the gas-phase protolysis SiH3N(CH3)2 + HCl → SiH3Cl + HN(CH3)2; r²SCAN-D4//ωB97X-D3(BJ) (remark: the same calculation in ωB97M-V missed its lab check on activation energies); H(TS) − H(separated reactants) at 298 K on the singlet (S = 0) surface -33.9 kJ/mol
β-Mo2N(001) surface reaction MoO(NH2)Cl3(ad) + H(ad) → MoO(NH2)Cl2(ad) + HCl(ad) (Mo/N termination); RPBE//rev-vdW-DF2 (remark: close to its periodic image, so may depend on the cell's size; probably too high; only an estimate, as no saddle converged); ΔE‡ from the separately adsorbed reactants 1.44 eV
unsupported 6-cation-layer (010) slab cleaved from ferroelectric o-ZrO2 (Pca21), polar axis c, with 2 × (O added as a peroxide) on each face per 27 Å² cell; one-shot HSE06 on r²SCAN+rVV10 orbitals and geometries (remark: not checked against measurements; the k-mesh can miss a band edge); two-surface average ionization energy (IE) 8.72 eV; mean electron affinity of the two faces 4.39 eV; computed band gap (counting any surface states) 4.33 eV
unsupported 4-cation-layer (111) slab cleaved from ferroelectric o-Hf0.5Zr0.5O2 (Pca21), polar axis c, Hf and Zr in alternate planes, with 1 × (OH⁻ added on the positive face and H⁺ added on the negative face) per 45 Å² cell; one-shot HSE06 on r²SCAN+rVV10 orbitals and geometries (remark: not checked against measurements; sensitive to the arrangement of H); Δ(E_vac − E_VBM) relative to the bare film (bulk VBM, mean of the two faces) -0.56 eV
gas-phase reaction SiH3(NMe2) + HF → SiH2F(NMe2) + H2; CCSD(T)//PBE0-D3(BJ); reaction enthalpy at 298 K -145.2 kJ/mol
a-InGaZnO (In:Ga:Zn = 4:2:3), In atom (with a share of the trapped electrons; neighbours O at 2.12, 2.24, 2.30, 2.47 and 2.52 Å; nearest metal In at 3.07 Å; 2.64 Å from the defect) at interstitial H (charge -1; as a hydroxyl; nearest metals In at 2.3 Å, Zn at 2.5 Å, In at 2.6 Å, Zn at 2.8 Å and In at 2.9 Å); r²SCAN (remark: not checked against measurements; a learned potential made the glass; metals trap two of the electrons, and in HSE06 such forms are almost never as stable as charge +1; includes a lasting rearrangement of the glass; without the cell's charged background, about 0.2 eV higher per unit of positive charge; with the core hole its sign may differ); In 1s BE shift (initial state only) vs. mean In BE of the defect-free film 0.41 eV; initial-state contribution to the In 1s binding energy shift, referenced to the same atom with no defect present 0.48 eV
aqueous speciation reaction [RuO(OH)4] + H2O2 = [RuO(O2)(OH)2(H2O)] + H2O, ligand, in any protonation state: peroxide; ωB97M-V/SMD//B3LYP-D4 with 12 explicit outer waters (remark: not checked against measurements, and ωB97M-V/SMD's mean absolute error on binding constants is 1.8 log units; a structure keeps a stray imaginary mode; a ligand is largely a radical, so the oxidation state is only formal); logarithmic equilibrium constant log K at 25 °C 11.1; ΔG°_rxn(25 °C) -63.2 kJ/mol
clean Ru(0001), reaction C5H14NSi* + NH3 → SiMe3(NMe2) + NH2* at a full inhibitor layer of (dimethylamino)trimethylsilane (bound by SiMe3(NMe2) → SiC5H14N* + ½ H2; 1.9 per nm²), 1.57 nm² cell; rev-vdW-DF2//r²SCAN+rVV10 (remark: r2SCAN+rVV10 missed its lab check on layers' densities and losses); reaction barrier from the adsorbed state 1.51 eV; apparent barrier (transition state vs. separated reactants) 0.84 eV; final-state energy with products adsorbed, relative to reactants at infinite separation -0.39 eV; net reaction energy with reactants and products at infinite separation 0.37 eV; product desorption energy 0.77 eV
hydroxylated (101) face of α-cristobalite (SiO2) bearing 4.9 Q³ silanols per nm², etch step (*NH)SiF3 + HF(g) + H2O(g) → *NH2 + H2O(g) + SiF4(g) (HF breaking the last Si-N back bond, with H2O as the proton's relay), 1.63 nm² cell; HSE06-D3(BJ)//r²SCAN+rVV10 (remark: r2SCAN+rVV10 missed its lab check on barriers; a lower path may exist); activation energy E_a with respect to the adsorbed reactant state 0.95 eV; E(TS) − E(separated reactants) -0.33 eV; back-reaction barrier from an intermediate 1.06 eV; effective barrier (largest energy rise from an earlier to a later state along the pathway, including desorption) 0.95 eV
HfO2(-111) (monoclinic, hydroxylated, terminal OH 2.3/nm², bridging OH 2.3/nm²), band of the antisymmetric Mo-C stretch of C bonded to Mo and O (mixed with the skeletal bend at Mo bonded to five C and O; skeletal bend at C bonded to Mo and O; the lower in wavenumber of 2 such; one mode per cell) at the reacting site after the step Mo(CO)6 → Mo(CO)5* + CO, 1.3 nm² cell; r²SCAN+rVV10 (remark: not checked against measurements; the product may have lower forms); I_IR per cell (E ⊥ surface) 2.0 km/mol
amorphous InGaZnO4, O atom (bonded to 1 In, 1 Ga and 1 Zn; 3.22 Å from the defect) at interstitial H (charge +1; as a hydroxyl; nearest metals In at 2.6 Å, In at 2.6 Å, In at 2.8 Å, Ga at 3.3 Å and In at 3.3 Å); r²SCAN (remark: not checked against measurements; a learned potential made the glass; without the cell's charged background, about 0.2 eV higher per unit of positive charge; with the core hole its sign may differ); O 1s BE shift (initial state only) vs. mean O BE of the defect-free film 0.17 eV; initial-state contribution to the O 1s binding energy shift, referenced to the same atom with no defect present 0.17 eV
Cr-doped monoclinic Hf0.5Zr0.5O2 (P21/c) with Cr on 6.25% of cation sites and charge-compensating vacancies on 1.56% of O sites, stress-free, one quasi-random Hf15Zr15Cr2O63 cell; LDA (remark: not checked against measurements); average ion-clamped dielectric constant ε_∞ 5.23